DFT results

ScTi2PtN [I4/mcm], neutral Pt vacancy, 30-atom cell; r2SCAN+SOC; electronic DOS in a window of about ±0.4 eV centered on the Fermi energy: 0.549 states/eV per atom
BaAu2Ga2 [I4/mmm], neutral H interstitial, 25-atom cell; DFT (PBEsol); electronic DOS in a window of about ±0.4 eV centered on the Fermi energy: 0.478 states/eV per atom
Mg3AgIn12 [P4/mmm, #123], neutral antisite Ag on the Mg sublattice (site 2 of 2), 32-atom cell; r2SCAN meta-GGA; electronic DOS in a window of about ±0.4 eV centered on the Fermi energy: 0.395 states/eV per atom
V2CuNi [C2/m, #12]; r2SCAN meta-GGA; electronic DOS in a window of about ±0.4 eV centered on the Fermi energy: 1.001 states/eV per atom
PuPt2 [Fd-3m], Au substituting for Pt, 1 in 16; DFT (PBEsol); electronic DOS in a window of about ±0.4 eV centered on the Fermi energy: 2.199 states/eV per atom; degree of spin polarisation around EF: 81.50 %; total spin magnetic moment of the cell: 41.83 μ_B; maximum site-projected spin moment: 4.987 μ_B
Ba2PdCuAl6 [R-3m]; HSEsol+SOC; electronic DOS in a window of about ±0.4 eV centered on the Fermi energy: 0.235 states/eV per atom
Ru2InSn [P4/mmm, #123], neutral In vacancy, 32-atom cell; HSE06 hybrid DFT (remark: doubtful); electronic DOS in a window of about ±0.4 eV centered on the Fermi energy: 0.409 states/eV per atom
TaMo3S7Se [P3m1, #156], Cl atom occupying a Se lattice site, 1 in 4; r2SCAN+D3(BJ)+SOC; electronic DOS in a window of about ±0.4 eV centered on the Fermi energy: 0.288 states/eV per atom
TaW2MoAs6 [Cm, #8]; r2SCAN+SOC; electronic DOS in a window of about ±0.4 eV centered on the Fermi energy: 0.386 states/eV per atom
CaRh6Ge3Sb [P-6m2], neutral Rh vacancy (11-fold site), 33-atom cell; HSE06 hybrid DFT; electronic DOS in a window of about ±0.4 eV centered on the Fermi energy: 0.285 states/eV per atom
Rb4PtAs2 [R-3m], Te substituting for As, 1 in 8; TM; electronic DOS in a window of about ±0.4 eV centered on the Fermi energy: 0.673 states/eV per atom
Sc12Ga2AlZn [Imm2, #44]; GAM; electronic DOS in a window of about ±0.4 eV centered on the Fermi energy: 1.322 states/eV per atom